Simulation summary

Si2H6* decomposition to SiH3SiH2* and H* on the (0001) face of ruthenium carrying 1.9 acetylacetonate groups per square nanometer, 1.59 nm² cell, acac: acetylacetonate by rev-vdW-DF2 (remark: not checked against measurements; an adsorbate has partly split; it may split as it lands; an adsorbed state may be short-lived) → ΔrE for separately adsorbed species -0.11 eV
H/Ge(001)-(2×1), H-covered everywhere but the reaction site, reaction SiH2* → Si* + H2(g) (elimination from an adsorbed fragment; the group's H leaves with one of its own H atoms) bridging neighbouring atoms of two dimers in one row (Ge and Ge), 2.56 nm² slab cell by transition-state theory on rev-vdW-DF2//r²SCAN+rVV10 (remark: not checked against measurements) → log10 of k in 1/s for the activated step at a temperature of 300 °C -1.9, log10 of k in 1/s for the activated step at a temperature of 400 °C 0.4, log10 of k in 1/s for the activated step at a temperature of 500 °C 2.2
interfacial Si dangling bond (O₂Si back-bonds) at the Si(001)/SiO2 interface, structural model 2, 0.9 Å into the amorphous SiO2 from interface 1, total charge 0, reaction: Si-H + HF → Si-F + H2 by RPBE + transition-state theory with a kT/h prefactor (remark: one path at one site in one model; the reactants have a lower arrangement; not checked against measurements) → log₁₀ of the forward reaction rate (s⁻¹) including zero-point energy at 125 °C -1.8, log₁₀ of the forward reaction rate (s⁻¹) including zero-point energy at 400 °C 4.4
process TiH3(g) + e⁻ → TiH2(g) + H⁺(g) + 2e⁻ by CCSD(T)//ωB97X-D3(BJ) (remark: not checked against measurements) → thermochemical threshold at 0 K 16.25 eV
TiO2 (structure type: anatase), film orientation: (001), biaxial strain: +1%, SG: I41/amd by r²SCAN+rVV10 (remark: not checked against measurements) → deformation energy vs. the unstressed lattice 6.8 meV per formula unit, average in-plane normal stress (positive in tension) 3.1 GPa
hydrogenated amorphous silicon carbonitride (SiCN:H) with 39% H (modelled as Si36N22C28H54), reaction Si-CH3 + CH3OH → Si-OCH3 + CH4 of one molecule with one Si-CH3 bond, at one 1.87 Å bond picked as typical, with the attacked Si bonded to 1 N and 3 C, and the leaving C to 3 H and 1 Si at angles of 111°, 111° and 112° to the bond by r²SCAN+rVV10 (remark: this method missed its lab check on reaction energies; the glass is a bond-switching model) → overall reaction energy from the separated molecule and glass to the reacted glass and gaseous by-product (negative if exothermic) -1.36 eV
Σ9 (114)[1-10] symmetric tilt grain boundary in rock-salt TaC by PBEsol with spin–orbit coupling + Landauer transport (remark: the same calculation in r2SCAN missed its lab check on pure metals' clean boundaries) → AR 1.74 fΩ m², mean electron reflectivity 64.2 %, ballistic Landauer conductance per unit area 0.3683 ×10¹⁵ S/m²
C2H5* → C2H4* + H* on Ru/Si-terminated RuSi(110) with the CsCl structure by optB88-vdW//rev-vdW-DF2 (remark: the same calculation in rev-vdW-DF2 missed its lab check) → intrinsic activation energy of the surface step, from the adsorbed reactant 1.00 eV
the aqueous cleavage of the Ti-N bond of Ti(OH)3-NHTi(OH)3 (a cluster model of the oxidised surface of a nitride of Ti) by water, 3 further explicit waters, in pure water, hydrolysis by LC-ωPBE-D3(BJ)/SMD//B3LYP-D4 (remark: this method missed its lab check; the change with temperature is unreliable; the metal has fewer neighbors than in many solids, so may react far more easily than its film; the metal may hold too few waters; ωB97M-V's barriers on metals are below measured ones; forms with a further bridge, which can be much lower, were left out) → log10 of the pseudo-first-order Eyring rate constant per bond in s⁻¹ at 80 °C in pure water 9.7, log10 of the pseudo-first-order Eyring rate constant per bond in s⁻¹ at 160 °C in pure water 9.0
the Si-terminated fluorite NiSi2(111) / 4 atomic planes of hcp Ru(0001) / Si-terminated fluorite NiSi2(111) junction, listed from the bottom up, matched at 7:13:7 surface cells, strained by up to 2.2%, each crystal's close-packed rows turned from the last one's by 5° then 5°, the two leads aligned by r2SCAN meta-GGA (remark: an idealized interface) → net Bader charge per unit area on the bottom NiSi2 layer 2.5 e/nm², Bader charge per area on the Ru (positive = electron loss) -5.1 e/nm², net Bader charge per unit area on the top NiSi2 2.5 e/nm²
Ru atom adsorbed on free-standing graphene containing a divacancy with 4 O-for-C substitutions around its edge by rev-vdW-DF2 on r²SCAN+rVV10 geometries (remark: the same calculation in r2SCAN+rVV10 missed its lab check) → Eb at the lowest-energy site, relative to the free atom (positive = bound) 2.38 eV, most favourable site energy, adatom on the perfect sheet taken as zero -0.55 eV
Si0.5Ge0.5(100)(2×1) with two Cl per dimer (one on each atom), etch step (*Ge)(*Si)(*SiCl)GeCl + HCl(g) → (*Ge)(*Si)GeCl2 + *SiHCl (HCl breaking the Ge-Si dimer bond), at the Ge that starts bonded to Cl at 2.16, Si at 2.41, Si at 2.47 and Ge at 2.44 Å, whose 2.47 Å bond breaks, 1.22 nm² cell by r²SCAN+rVV10 (remark: one random arrangement of the alloy) → zero-point energy correction to the barrier relative to the adsorbed reactant -0.09 eV, zero-point energy correction to the TS energy with respect to the isolated reactants -0.06 eV, ΔE_ZPE of adsorption into the pre-reaction state 0.03 eV, ZPE(product) − ZPE(separated reactants) 0.07 eV
the gas-phase dissociation Ni(NH3) → Ni + NH3 by PBE0-D3(BJ)//ωB97X-D3(BJ) (remark: not checked against measurements; a ground state's spin is unsure) → bond dissociation energy (BDE) at 0 K 0.68 eV
amorphous InGaZnO_x (In/Ga/Zn molar ratio 4/1/1), O atom (bonded to 3 In and 1 Ga; 3.14 Å from the defect) at interstitial H (charge -1; as a hydroxyl; nearest metals In at 2.4 Å, In at 2.5 Å, In at 2.8 Å, In at 2.9 Å and In at 2.9 Å) by r2SCAN meta-GGA (remark: such values missed their lab check; a learned potential made the glass; it may ionize in a larger cell; metals trap two of the electrons, and in HSE06 such forms are almost never as stable as charge +1; includes a lasting rearrangement of the glass) → ¹⁷O quadrupolar coupling constant C_Q 2.70 MHz, ηQ 0.52
TiCl4 adsorbed on the Cl-precovered Si-terminated C54-TiSi2(111) surface (5.9 Cl/nm²), simulation cell of 1.36 nm² in the surface plane by optB88-vdW//rev-vdW-DF2 (remark: the same calculation in rev-vdW-DF2 missed its lab check on clean surfaces; the surface itself rearranges; the layer rearranges into a higher form than its reference, and a lower one may exist) → energy of adsorption (negative = exothermic) -0.73 eV, ΔΔE_ads vs. clean surface (positive = weaker binding) 0.06 eV
dissociation of adsorbed CH2 into adsorbed CH and H on Mo/Si-terminated tetragonal MoSi2(110) by optB88-vdW//rev-vdW-DF2 (remark: not checked against measurements) → ΔrE for separately adsorbed species -0.54 eV
TiN(111) with a mixed O/OH termination (O:OH = 2:1) filling all sites of the next N layer, Xe atom (no bond to the surface) of reacted XeF2 (split into Xe (with no bond to the surface) and 2 × F (on Ti)), adsorbate coverage of 1.08 per nm² by r²SCAN+rVV10 (remark: an idealized termination; other products may be lower) → height above the topmost non-hydrogen atom of the adsorbate-free surface 3.3 Å
α-Al2O3, Al vacancy next to a Cl dopant on an O site, charge +1, spin 1/2, about C1 symmetry, nucleus: O with 4 Al at 1.87 to 2.00 Å, 2.33 Å from the atom with the most spin by r²SCAN on HSE06 geometries (remark: the ground state is unsure; in a test radical the isotropic part was over 25% off the all-electron value) → isotropic ¹⁷O HFCC -16.4 MHz, axial component of the ¹⁷O hyperfine tensor, (A∥ − A_iso)/2 -12.0 MHz
gas-phase reaction WOCl4 → WCl4 + O by ωB97M-V//PBE0-D3(BJ) (remark: not checked against measurements; unsure, as CCSD(T) disagrees) → reaction enthalpy at 298 K 558.9 kJ mol⁻¹
gaseous Ti(SiH3)(OMe)3, name: trimethoxo(silyl)titanium by B2GP-PLYP-D3(BJ)//ωB97X-D3(BJ) (remark: not checked against measurements) → vertical ionisation energy (VIE) 8.31 eV, adiabatic ionisation energy to the rearranged cation 6.30 eV, adiabatic EA 0.61 eV, vertical photodetachment energy of the anion 1.44 eV
the reaction AlH(CH3)2Cl* → AlH(CH3)Cl* + CH3* on Al-terminated Al3Ta(110) by rev-vdW-DF2 (remark: this method missed its lab check) → intrinsic activation energy of the surface step, from the adsorbed reactant 0.57 eV
adsorbed Al(C2H5)(acac) on the mixed Al/Rh-terminated RhAl(110) surface, acac: acetylacetonate by rev-vdW-DF2 → minimum bond length from adsorbed-species aluminum to surface rhodium 2.50 Å, minimum Al-Al bond length between adsorbate and surface 2.76 Å, minimum bond length from adsorbed-species carbon to surface rhodium 2.23 Å, minimum bond length from adsorbed-species oxygen to surface aluminum 1.87 Å, aluminum–carbon bond length in the adsorbate 1.96 Å, longest C-C bond length in the adsorbate 1.54 Å
reaction Ti(N(CH3)2)2* → Ti(N(CH3)2)* + N(CH3)2* on Si-terminated TiSi(210) (axes b < c < a) by r²SCAN+rVV10//rev-vdW-DF2 (remark: the same calculation in rev-vdW-DF2 missed its lab check; the saddle has no imaginary mode on a rigid slab) → intrinsic activation energy of the surface step, from the adsorbed reactant 1.10 eV
CH3-functionalized a-SiO2 with 4.1 Si-CH3 sites per nm², surface Si atom (bonded to 3 O, and to O of the adsorbate; 1.9 Å below the adsorbate-free surface's top heavy atom) beside reacted H2O2 (split into OH (on Si) and CH4O (with CH3 from the slab, with no bond to the surface)), adsorbate coverage of 0.69 per nm² by r²SCAN+rVV10 (remark: one small patch, and a learned potential made the glass; other products may be lower) → shortest Si–O bond 1.62 Å, largest bond length d(Si–O) 1.65 Å, interatomic distance of the Si-O bond (substrate to adsorbate) 1.60 Å
gaseous SiH2F(NsBu2), name: (di-sec-butylamino)fluorosilane by binary-encounter-Bethe (BEB) theory on Hartree-Fock orbitals with an ωB97M-V threshold (remark: not checked against measurements) → peak electron-impact TICS 26.6 Å², electron energy at the peak of the ionisation cross section 78 eV
gas-phase reaction Sc(tBu)Cl2 → ScCl2 + tBu by a collision-limit estimate on ωB97M-V//PBE0-D3(BJ) (remark: not checked against measurements) → maximum possible log10 k∞ at 200 °C, k∞ in s⁻¹ -7.9, maximum possible log10 k∞ at 300 °C, k∞ in s⁻¹ -3.1, maximum possible log10 k∞ at 400 °C, k∞ in s⁻¹ 0.2
amorphous Al2O3 film on amorphous In3GaZn2O8, Ga atom (bonded to 5 O at 1.91 to 2.12 Å; 1.0 Å into the amorphous In3GaZn2O8 from the interface) in a stack by HSE06 ΔSCF (remark: atoms' shifts narrowly missed their lab check; one small model of the interface) → ΔBE(Ga 2p) vs. the amorphous In3GaZn2O8 interior mean 0.39 eV
Cu2O(100) with 5.6 bridging OH/nm² (model of native copper oxide), tricarbonyl(trimethylenemethane)ruthenium adsorbed on a full inhibitor layer of 3-hexyne (bound by hexyne + H* → C6H11*; 2.8 per nm²), lateral cell area: 1.43 nm² by optB88-vdW//r²SCAN+rVV10 (remark: not checked against measurements) → molecular ΔE_ads (negative for binding) -0.66 eV
a-InGaO (In:Ga = 1:5), O atom (bonded to 1 In and 2 Ga; 2.71 Å from the defect) at interstitial H (charge +1; as a hydroxyl; nearest metals Ga at 2.3 Å, Ga at 2.4 Å, Ga at 2.5 Å, Ga at 2.8 Å and Ga at 3.4 Å) by LAK on r²SCAN geometries (remark: such values missed their lab check; a learned potential made the glass; includes a lasting rearrangement of the glass) → ¹⁷O quadrupolar coupling constant C_Q 4.37 MHz
process BH(AsH3)(g) + e⁻ → B(AsH3)(g) + H⁺(g) + 2e⁻ by B2GP-PLYP-D3(BJ)//ωB97X-D3(BJ) (remark: not checked against measurements; a ground state's spin is unsure; a species has a lower, rearranged form; the neutral has a lower form) → thermochemical threshold at 0 K 17.16 eV
InGaZnO4 (amorphous, low density, 5.53 g/cm³), O atom (bonded to 3 In and 1 Ga; to 3 In without the defect; 3.89 Å from the defect) at an O vacancy (charge 0; the missing O was bonded to 1 In, 1 Ga and 2 Zn; nearest metals In at 1.9 Å, Zn at 2.0 Å, Zn at 2.2 Å, Ga at 2.3 Å and Zn at 3.6 Å) by r2SCAN meta-GGA (remark: such values missed their lab check; a learned potential made the glass) → ¹⁷O quadrupolar coupling constant C_Q 3.31 MHz, ηQ 0.79
N in the asymmetric 52.2° Σ75 GB with boundary planes (3 -4 0) and (2 -11 10) in CsCl-structure RuAl, most stable arrangement found, 3.0 solute atoms per nm² by DFT (PBEsol) (remark: not checked against measurements; the solute changed the boundary's structure; a lower structure may exist) → average ΔE_seg per solute relative to the lowest-energy bulk site in RuAl (negative values favor segregation) -0.81 eV